At the LDA level, cubic MgYPdAg (F-43m, #216) (remark: doubtful: it includes the strain energy of another functional's geometry) shows a ΔEf of -0.6 eV per atom.
At the rev-vdW-DF2 level, tetragonal SrScHfPt2 (I-4m2, #119) (remark: doubtful: it includes the strain energy of another functional's geometry) shows a ΔEf of -0.9 eV per atom.
At the MACE-MPA-0 (machine-learned potential) level, Mg2RhNiSb2 (Ibam) shows a ΔEf of -0.4 eV per atom.
At the HSE06 level, tetragonal Ag2CuTaTe4 (P-42m, #111) shows a ΔEf of -0.4 eV per atom.
According to r2SCAN, rhombohedral Ag3TeSe3F (R3m, #160) has a ΔEf of -0.4 eV per atom.
According to LDA, V2SiN2S2 (P-6m2) (remark: doubtful: it includes the strain energy of another functional's geometry) has a ΔEf of -1.2 eV per atom.
According to MACE-MPA-0 (machine-learned potential), orthorhombic Cs2CuAgO2 (Fmmm, #69) has a ΔEf of -1.0 eV per atom.
According to PBEsol, RaFAt (P4/nmm) has a ΔEf of -2.8 eV per atom.
According to HSE06, PtNi2Al3 (P-3m1) (remark: doubtful: it includes the strain energy of another functional's geometry) has a ΔEf of -0.9 eV per atom.
At the PBEsol level, monoclinic Be2Si2PAs3 (C2, #5) shows a ΔEf of -0.2 eV per atom.
According to TM, orthorhombic Hf2Ir2CoNiAlGa (I2_12_12_1, #24) (remark: doubtful: it includes the strain energy of another functional's geometry) has a ΔEf of -0.7 eV per atom.
At the BEEF-vdW level, cubic LiZrPtGa (F-43m, #216) (remark: doubtful: it includes the strain energy of another functional's geometry) shows a ΔEf of -0.8 eV per atom.
At the r2SCAN level, Ta5W6Mo (Immm) shows a ΔEf of -0.1 eV per atom.
At the PET-MAD-S 1.6 (machine-learned potential) level, TaWMo2 (P4/mmm) shows a ΔEf of -0.1 eV per atom.
At the LDA level, rhombohedral La2Rh3Hg (R-3m, #166) (remark: doubtful: it includes the strain energy of another functional's geometry) shows a ΔEf of -0.6 eV per atom.
According to MS1, monoclinic Zn3CdSi4As8 (C2, #5) (remark: doubtful: it includes the strain energy of another functional's geometry) has a ΔEf of -0.2 eV per atom.
According to PET-MAD-S 1.6 (machine-learned potential), monoclinic Pb6Sn2Te3S5 (Cm, #8) has a ΔEf of -0.5 eV per atom.
At the WC level, monoclinic Y6Zn3Si2Ge (C2/m, #12) (remark: doubtful: it includes the strain energy of another functional's geometry) shows a ΔEf of -0.6 eV per atom.
At the SevenNet-0 (machine-learned potential) level, orthorhombic Bi2S2Se (Immm, #71) shows a ΔEf of -0.3 eV per atom.
At the r2SCAN level, tetragonal V3PdCu (I4mm, #107) shows a ΔEf of -0.1 eV per atom.
According to rev-vdW-DF2, monoclinic Zr3W3C5 (Cm, #8) (remark: doubtful: it includes the strain energy of another functional's geometry) has a ΔEf of -0.5 eV per atom.
According to r²SCAN+SOC, tetragonal Ca4InSb (P4/mmm, #123) (remark: doubtful: it includes the strain energy of another functional's geometry) has a ΔEf of -0.7 eV per atom.
At the PBEsol level, orthorhombic Cs2Se (Fdd2, #43) shows a ΔEf of -1.0 eV per atom.
According to PBEsol+D3, an isolated sheet of rhombohedral InSbO3 (R-3, #148) (1-layer-thick film) (remark: doubtful: it includes the strain energy of another functional's geometry) has a ΔEf of -1.3 eV per atom.